Calculated properties

r2SCAN+U gives mullite-type Bi2Fe2Al2O9 a maximum local moment m_max of 3.97 μ_B, a volume magnetization μ0M of 0.00 T and a FM stabilisation energy against the most favourable competing order of -15 meV per magnetic atom.

r2SCAN predicts that Tl2CrTiCl6 (space group P1) has a D_calc of 4.57 g cm⁻³ and a cohesive energy Ec of 3.46 eV/atom.

HSE06 gives Lu2MgSe4 (space group Imma) a computed band gap Eg of 1.97 eV.

r2SCAN predicts that ordered ThTe2.5Se0.5 (space group Pmmn) has a net spin moment of 0.00 μB per atom.

DD-RSH-CAM with spin-orbit coupling gives LiAgI2 (space group P4/nmm) a computed band gap Eg of 3.41 eV.

r2SCAN gives Li3Ti2B6 (space group P-6m2) a D_calc of 2.55 g cm⁻³, a cohesive energy Ec of 5.34 eV/atom and a DOS at the Fermi level of 0.16 per eV per atom.

r2SCAN+U gives MgNiO3 (space group C2/m) a formation energy from the elements of -1.57 eV/atom.

r2SCAN+U gives TlFeO2 (space group I-42d) a formation energy from the elements of -1.32 eV/atom.